Computed values

Crystal, Symmetry, System, Functional, Remark, Surface energy γ [J m-2]
LaSb2 (lanthanum diantimonide), "P21/c, No. 14", "(0 1 0)-oriented surface, d_slab = 10.9 Å", PBEsol, -, 0.73
BaPt3, "R-3m, No. 166", "(10-10)-oriented surface, d_slab = 7.9 Å", PET-OMat-S (machine-learned potential), -, 1.28
CaSc4Ga5, "P4/mmm, No. 123", "(1 1 0)-oriented surface, d_slab = 4.8 Å", r²SCAN-L, doubtful: it includes the strain energy of another functional's geometry, 1.02
Ca6AgGa5, "Cmmm, No. 65", "(0 1 0)-oriented surface, d_slab = 23.0 Å", PET-OMat-S (machine-learned potential), -, 0.61
La2Pd2Au3, "C2/m, No. 12", "(0 0 1)-oriented surface, d_slab = 13.4 Å", LDA, doubtful: it includes the strain energy of another functional's geometry, 1.41
Sc4RhAu2Ag, "R-3m, No. 166", "(10-10)-oriented surface, d_slab = 5.4 Å", PBEsol, -, 1.43
In4GaPAs4, "Cm, No. 8", "(0 1 0)-oriented surface, d_slab = 6.3 Å", r²SCAN+rVV10, -, 0.77
TaRu, "Cmmm, No. 65", "(1 0 0)-oriented surface, d_slab = 12.2 Å", PBEsol, -, 3.31
V3Cr2Ru, P4/mmm, "(110) surface, 8.2 Å film", PET-OMat-S (machine-learned potential), -, 2.95
Cs2MoOBr5, I4mm, "(100) surface, 3.7 Å film", r2SCAN, -, 0.13
Mg3Y3Au2Ga, "P-62m, No. 189", "(10-10)-oriented surface, d_slab = 6.6 Å", MACE-MPA-0 (machine-learned potential), -, 1.01
Ba2PdPH, "P21/m, No. 11", "(1 0 0)-oriented surface, d_slab = 13.0 Å", LDA, doubtful: it includes the strain energy of another functional's geometry, 0.29
MgIrGe, "P4/nmm, No. 129", "(1 0 0)-oriented surface, d_slab = 6.1 Å", HSE12, doubtful: it includes the strain energy of another functional's geometry, 1.46
Al8Si, "I4/mmm, No. 139", "(1 0 1)-oriented surface, d_slab = 14.4 Å", PET-OMat-S (machine-learned potential), -, 0.91
Sc4InSnC2, "P-6m2, No. 187", "(11-20)-oriented surface, d_slab = 8.3 Å", PBEsol, -, 1.59
Ni2Cu, "C2/c, No. 15", "(0 0 1)-oriented surface, d_slab = 8.1 Å", r2SCAN, -, 1.84
Ba3Mg2, "P4/mmm, No. 123", "(1 0 1)-oriented surface, d_slab = 8.4 Å", PBEsol, -, 0.51
TaNb4Mo5, P4/mmm, "(110) surface, 6.8 Å film", SevenNet-l3i5 (machine-learned potential), -, 2.24
InGa4Bi, "P6/mmm, No. 191", "(11-20)-oriented surface, d_slab = 7.1 Å", vdW-DF3-opt2, doubtful: it includes the strain energy of another functional's geometry, 0.47
MgBeSn2As4, I-4, "(100) surface, 14.4 Å film", vdW-DF2, doubtful: it includes the strain energy of another functional's geometry, 0.69
K2CdSnS4, "C2, No. 5", "(1 0 0)-oriented surface, d_slab = 10.6 Å", HSE06, -, 0.25
NiAl2, "I4/mmm, No. 139", "(1 0 0)-oriented surface, d_slab = 8.0 Å", PBEsol, -, 1.70
LaSbP2, "Cm, No. 8", "(0 1 0)-oriented surface, d_slab = 7.9 Å", PBEsol+D3(BJ), doubtful: it includes the strain energy of another functional's geometry, 1.25
Fe3Pt2Ni, P4/mmm, "(110) surface, 5.6 Å film", PET-OMat-S (machine-learned potential), -, 2.21